At the DFT-r2SCAN level, MgY2GeO6 (No. 148) shows a mean Bader basin volume (Y) of 12.5 Å³, a mean Bader basin volume (Mg) of 4.3 Å³, a mean Bader basin volume (Ge) of 5.8 Å³ and a mean Bader basin volume (O) of 12.4 Å³.
According to DFT-r2SCAN, RuCo6Cr5 (No. 65) has a mean Bader basin volume (Cr) of 10.3 Å³, a mean Bader basin volume (Co) of 12.3 Å³ and a mean Bader basin volume (Ru) of 15.3 Å³.
According to r2SCAN+rVV10, RhLiCs2Cl6 (No. 164) has a mean Bader basin volume (Cs) of 35.8 Å³, a mean Bader basin volume (Li) of 3.4 Å³, a mean Bader basin volume (Rh) of 13.2 Å³ and a mean Bader basin volume (Cl) of 28.7 Å³.
At the DFT-r2SCAN level, La2CuS4 (P21/c) shows a mean Bader basin volume (La) of 20.7 Å³, a mean Bader basin volume (Cu) of 13.5 Å³ and a mean Bader basin volume (S) of 25.1 Å³.
According to DFT-r2SCAN, Ni8P (No. 139) has a mean Bader basin volume (Ni) of 10.1 Å³ and a mean Bader basin volume (P) of 12.6 Å³.
At the DFT-r2SCAN level, Ni15Mn2Sc2 (No. 166) shows a mean Bader basin volume (Sc) of 10.8 Å³, a mean Bader basin volume (Mn) of 11.3 Å³ and a mean Bader basin volume (Ni) of 12.4 Å³.
At the DFT-r2SCAN level, Zr6PdZn5 (Immm) shows a mean Bader basin volume (Zr) of 16.5 Å³, a mean Bader basin volume (Pd) of 23.6 Å³ and a mean Bader basin volume (Zn) of 19.7 Å³.
At the DFT-r2SCAN level, Li2GeSeS2 (No. 36) shows a mean Bader basin volume (Li) of 3.8 Å³, a mean Bader basin volume (Ge) of 14.2 Å³, a mean Bader basin volume (Se) of 34.9 Å³ and a mean Bader basin volume (S) of 36.3 Å³.
According to DFT-r2SCAN, Zr2CrNi9 (P4/mmm) has a mean Bader basin volume (Zr) of 11.9 Å³, a mean Bader basin volume (Cr) of 10.1 Å³ and a mean Bader basin volume (Ni) of 12.6 Å³.
At the DFT-r2SCAN level, MnNi4Si (C2/m) shows a mean Bader basin volume (Mn) of 9.8 Å³, a mean Bader basin volume (Ni) of 11.1 Å³ and a mean Bader basin volume (Si) of 11.5 Å³.
At the DFT-r2SCAN level, MgZrRhPt (F-43m) shows a mean Bader basin volume (Mg) of 5.3 Å³, a mean Bader basin volume (Zr) of 12.7 Å³, a mean Bader basin volume (Rh) of 22.6 Å³ and a mean Bader basin volume (Pt) of 26.3 Å³.
According to DFT-r2SCAN, Nb6CuGa (Pm-3) has a mean Bader basin volume (Nb) of 17.0 Å³, a mean Bader basin volume (Cu) of 15.9 Å³ and a mean Bader basin volume (Ga) of 17.6 Å³.